Computed values

amorphous SiO<sub>2</sub> with 4.1 OH/nm², band of the O-C stretch of CH3 bonded to O (3 modes per cell) at the reacting site after the step O-H* + Si(nPr)(OMe)3 → O-Si(nPr)(OMe)2* + MeOH, 1.5 nm² cell by rev-vdW-DF2 (remark: one small patch, and a learned potential made the glass; the product may have lower forms) → average length of the stretching bonds 1.444 Å